Crystal	Symmetry	System	Method	Remark	Result	measured
Ti3Al0.75Si0.25C2	P63/mmc, no. 194	random-alloy phase	r2SCAN meta-GGA	-	formation energy -0.90 eV per atom	-
Cu2HgSnTe2Se2	C2	Sb on Sn's site, in the growth that favours it most	r²SCAN+rVV10 with HSE06 band edges	further charges may be stable	formation energy at the VBM for charge state +1 0.35 eV	-
Ti9O2N4	P-3c1, no. 165	(11-23) slab, outermost layer a half-occupied layer of O2N4, subsurface 9 Ti	r2SCAN meta-GGA	-	outward shift δz of outer O atoms with respect to mid-slab -0.17 Å	-
dolomite CaMg(CO3)2	-	-	r2SCAN meta-GGA	-	distance to the convex hull 0.0 meV atom⁻¹; cohesive energy E_c 5.93 eV per atom; crystallographic density D_x 2.88 g/cm^3	density = 2860 kg/m³ (dolomite, 300 K)
BaCu2GeSe4	P3121	N on Se's site, site 6c at 0.11 0.77 0.5	DD-RSH-CAM	-	(0/-1) thermodynamic transition level above the valence band edge 0.89 eV; (0/-1) thermodynamic transition level below the conduction band edge 1.24 eV	-
fibrous red P	-	O_P, site 2i at 0.04 0.1 0.35, in the growth that favours it most	r²SCAN+rVV10 with HSE06 band edges	-	formation energy with the Fermi level at midgap 1.80 eV	-
HfZrO4	Pc, no. 7	(Sc_Hf–Al_Hf) defect complex, an ordered alloy	PBE0	the host may rearrange around Al_Hf–Sc_Hf(0)	E_b for Al_Hf⁰ + Sc_Hf⁰ ⇌ (Al_Hf-Sc_Hf)⁰ (positive = bound) 1.34 eV	-
In3GaO6	R-3, no. 148	(11-20) slab, outermost layer In, subsurface O	r2SCAN meta-GGA	-	occupied surface-state energy relative to the VBM 0.42 eV; mean tensile surface stress (τ_11 + τ_22)/2 -0.4 N/m	-